Computed values

We ran r2SCAN+rVV10 on CuInSb (space group I4mm) (remark: doubtful: it includes the strain energy of another functional's geometry) and found that its ΔHf is 0.2 eV atom⁻¹. We ran PET-OMat-S (machine-learned potential) on CdZn4Se5 (space group I-4m2) and found that its ΔHf is -0.7 eV atom⁻¹.